orthorhombic CoNi4Ag3 (Cmmm)
functional: PET-OMat-S (machine-learned potential)
Debye temperature from elastic wave velocities: 324.8 K

orthorhombic Au4Si (C2221), (001) slab, 11.7 Å film
functional: r2SCAN+SOC
work function φ: 4.97 eV

monoclinic RbLiCdS2 (C2/m), point defect Va_Li⁰, 30-atom cell, from the pure elements
functional: rev-vdW-DF2
remark: doubtful: it includes the strain energy of another functional's geometry
E_form: 3.31 eV

cubic Ti3AuH3 (Pm-3n), point defect C_i⁰, 28-atom cell
functional: vdW-DF
mean density of states in a window of roughly ±0.4 eV centred on EF: 0.551 states/eV per atom

tetragonal Cu2ZnAlSe4 (I-42m), point defect Cd_Al, 1 in 4
functional: TM
mean density of states in a window of roughly ±0.4 eV centred on EF: 0.529 states/eV per atom

KNa2SbCl6 (R3), Sr substituting for Na (site 1 of 2), 1 in 8
functional: DFT-PBEsol
energy of substitution: -0.60 eV

triclinic CuCoCl3Br (P1)
functional: MACE-MPA-0 (machine-learned potential)
G_VRH: 3.67 GPa
VRH Young's modulus: 9.10 GPa
Hill-averaged Poisson ratio: 0.240
polycrystalline P-wave velocity: 1.931 km/s
isotropic aggregate VS: 1.130 km/s
Debye temperature from elastic wave velocities: 120.4 K

cubic Sc6Si2C (Fm-3m), point defect W_Sc, 1 in 24
functional: DFT-HSE06
mean density of states in a window of roughly ±0.4 eV centred on EF: 0.679 states/eV per atom

La4SSe5 (Immm)
functional: DFT-PBEsol
ΔEf: -1.95 eV/atom

orthorhombic HfSbTe (Immm), (100) slab, 9.6 Å film
functional: AM05
work function φ: 4.14 eV

LaYSbO2 (I4mm), (100) surface, 7.8 Å film
functional: DFT-r2SCAN
⟨dNN⟩: 2.346 Å
height difference between the highest and lowest nuclei in the film: 5.993 Å
minimum nearest-neighbour distance: 2.100 Å

trigonal SrCa2O3 (P-3m1)
functional: DFT-PBEsol
ΔEf: -2.97 eV/atom

trigonal ZnS (P3m1), point defect Ir_Zn (site 1 of 8), 3.12% Ir
functional: optB86b-vdW
remark: doubtful: the moment doesn't fit the electron count, so bands are partly filled on this k-mesh
total magnetization of the cell: 1.222 μ_B
maximum local spin moment: 0.664 μ_B

tetragonal Zr2Pt3NiSi4 (P-4m2)
functional: DFT-HSE06
mean density of states in a window of roughly ±0.4 eV centred on EF: 0.241 states/eV per atom

WMoTe4 (Cmm2), sheet, 1 layer
functional: r2SCAN+rVV10
ΔEf: -0.11 eV/atom

rhombohedral RbGdO2 (R-3m), (11-20) slab, 3.5 Å film
functional: DFT-HSE06
EA: 1.10 eV

hexagonal Mg3Y3Cu2Ga (P-62m), (10-10) slab, 6.4 Å film
functional: PET-OMat-S (machine-learned potential)
specific surface energy: 1.04 J/m^2

triclinic HfZr3S4Se4 (P1), point defect Va_Se⁰ (site 4 of 4), 24-atom cell
functional: r2SCAN+D3(BJ)
remark: doubtful: the moment doesn't fit the electron count, so bands are partly filled on this k-mesh
total magnetization of the cell: 1.742 μ_B
maximum local spin moment: 0.253 μ_B

Cd5ZnTe6 (Pm), Sb substituting for Te (site 5 of 6), 1 in 12
functional: DFT-HSE06
calculated widest band gap in the vicinity of the Fermi level: 1.284 eV
calculated electronic gap between occupied and empty levels: 0.000 eV

tetragonal Y2IrNi3As4 (P-4m2), point defect As_Ni⁰ (4-fold site), 30-atom cell, from the pure elements
functional: DFT-HSE06
remark: doubtful: it includes the strain energy of another functional's geometry
E_form: 1.32 eV

ScCoGe (P-62m)
functional: DFT-r2SCAN
remark: without LO-TO splitting
highest phonon wavenumber at q = 0 (without LO–TO splitting): 309 1/cm

tetragonal TaMnIrRh (I-4m2)
functional: DFT-PBEsol
cell parameter a: 3.907 Å
lattice parameter c: 7.441 Å

monoclinic Fr2Ag4Cu2Te3S (Cm)
functional: PET-MAD-S 1.6 (machine-learned potential)
remark: doubtful: it relaxed to a cell whose proportions differ from the given one's by over 8%
V/N: 36.2 A^3/atom

orthorhombic Hf5Co2Sb (Fmmm), point defect Mo_Hf (3-fold site), 1 in 20
functional: DFT-HSE06
mean density of states in a window of roughly ±0.4 eV centred on EF: 0.625 states/eV per atom